Calculated properties

r²SCAN+D3(BJ)-ATM run on InGaAl2N4 in I-4 finished: static relative permittivity = 9.5
DFT (PBE) run on ScGaAl2N4 in Pm, (001)-plane biaxial strain: -0.8% finished: static relative permittivity = 10.6
DFT (PBEsol) run on Na2PdC2 in P-3m1, (0001)-plane biaxial strain: -1.2% (remark: doubtful) finished: static relative permittivity = 12.2
DFT (PBE) run on CaCO3 in Ama2, at 10 GPa finished: static relative permittivity = 8.0 [experiment: CaCO3 (phase not stated) at ambient pressure: static permittivity 8.31 (298 K, component eps33, at 94 GHz)]
DFT (PBEsol) run on BaHfN2 in R3m, (0001)-plane biaxial strain: +2.4% finished: static relative permittivity = 12.8
r2SCAN meta-GGA run on AlSb in F-43m, -2.4% uniaxial strain along [110], other dimensions held finished: static relative permittivity = 11.3 [experiment: unstrained AlSb (F-43m): static permittivity 11 (300 K)]
DFT (PBEsol) run on Na2SiO3 in Cmc2_1, (010)-plane biaxial strain: +1% finished: static relative permittivity = 5.7
DFT (PBEsol) run on InAlO3 in P6_3/mmc, under 4.5 GPa pressure finished: static relative permittivity = 9.9
DFT (PBEsol) run on MgZnO2 in R-3m finished: static relative permittivity = 16.2
DFT (PBEsol) run on corundum (Al2O3) finished: static relative permittivity = 10.2 [experiment: static permittivity 9 (substrate ceramic, at 1 MHz)]
DFT (PBEsol) run on ZrSnO4 in I-4m2 finished: static relative permittivity = 11.4
DFT (PBE) run on Cs3NbO8 in I-42m finished: static relative permittivity = 10.8
DFT-LDA run on defect chalcopyrite CdGa2Te4 in I-4 (remark: doubtful) finished: static relative permittivity = 13.4
DFT (PBE) run on Cs2LiInCl6 in Fm-3m (remark: doubtful) finished: static relative permittivity = 29.3
DFT (PBEsol) run on cubic ZnS, shear strain of +2.25% between the [001] and [110] directions finished: static relative permittivity = 9.0 [experiment: unstrained ZnS (β, F-43m): static permittivity 8.3]
DFT (PBEsol) run on GeSiN2O in Cc, ε = +2% along [010], all other strain components zero finished: static relative permittivity = 6.9